Calculated properties

1. LiCuO₂ (space group C2/m): optB88-vdW lowest zone-center optical phonon frequency (negative if imaginary) 172.5 1/cm